DFT results

Crystal, System, Functional, Remark, Smallest-magnitude principal value of the ⁹¹Zr hyperfine tensor [MHz], ⁹¹Zr principal hyperfine coupling constant of intermediate magnitude [MHz], Zirconium-91 principal hyperfine coupling (largest in magnitude) [MHz]
baddeleyite (ZrO₂), "Si_Zr-Oᵢ, charge +1, spin 1/2, about C1 symmetry, nucleus: Zr with 8 O at 2.04 to 2.71 Å, 2.71 Å from the atom with the most spin", HSE06, the isotropic part is numerically unsure by about 3 MHz; the isotropic part lacks core polarization, 2.49, 2.83, 3.47